compound, symmetry, functional, result
CsCrOsO6, P312, r²SCAN, quadrupole coupling size (Cr) 1.52 MHz; highest NQR line (Cr) 0.826 MHz; field gradient Vzz (O) 3.85 ×10²¹ V/m²; field gradient's asymmetry (O) 0.30; quadrupole coupling size (O) 2.39 MHz; highest NQR line (O) 0.703 MHz
tetragonal Sr2Pd3ZnGa4, P-4m2, r²SCAN, quadrupole coupling size (Zn) 2.76 MHz; highest NQR line (Zn) 0.827 MHz
rhombohedral CaLa2Rh9, R-3m, r²SCAN, quadrupole coupling size (La) 2.79 MHz; highest NQR line (La) 0.598 MHz
hexagonal TiNiZn, P-62m, r²SCAN, quadrupole coupling size (Zn) 9.02 MHz; highest NQR line (Zn) 2.69 MHz
monoclinic Ce2MnO2Te2, C2/m, r²SCAN, quadrupole coupling size (O) 1.35 MHz; highest NQR line (O) 0.405 MHz; field gradient Vzz (Te) -6.91 ×10²¹ V/m²; field gradient's asymmetry (Te) 0.56
orthorhombic Zr4CuN2, Cmcm, r²SCAN, quadrupole coupling size (N) 0.122 MHz; highest NQR line (N) 0.121 MHz
Ruddlesden-Popper SrLa2Al2O7, I4/mmm, r²SCAN, quadrupole coupling size (La) 60.6 MHz; highest NQR line (La) 13.0 MHz; field gradient Vzz (Al) 1.42 ×10²¹ V/m²; field gradient's asymmetry (Al) 0.00; quadrupole coupling size (Al) 5.02 MHz; highest NQR line (Al) 1.51 MHz
orthorhombic BaCuO2Br, Cmcm, r²SCAN, quadrupole coupling size (Cu) 71.7 MHz; highest NQR line (Cu) 36.0 MHz; field gradient Vzz (O) -11.4 ×10²¹ V/m²; field gradient's asymmetry (O) 0.08; quadrupole coupling size (O) 7.06 MHz; highest NQR line (O) 2.12 MHz
monoclinic K2Pt(CN)4Cl2, P2_1/c, r²SCAN, quadrupole coupling size (Cl) 63.4 MHz; highest NQR line (Cl) 31.7 MHz
Mg6CuIn, I4/mmm, r²SCAN, quadrupole coupling size (In) 20.1 MHz; highest NQR line (In) 3.36 MHz
monoclinic K2ZrSe2S, C2/c, r2SCAN+rVV10, quadrupole coupling size (S) 3.54 MHz; highest NQR line (S) 1.97 MHz
hexagonal VMoGaC, P-6m2, r²SCAN, quadrupole coupling size (Mo) 1.06 MHz; highest NQR line (Mo) 0.317 MHz; field gradient Vzz (C) -0.01 ×10²¹ V/m²